NbW$_{2}$MoS$_{8}$ (space group P-6m2), neutral interstitial niobium, 36-atom host supercell, chemical potentials taken from the elemental phases by PBE+D3(BJ) -> defect formation enthalpy ΔH$_{f}$ 1.29 eV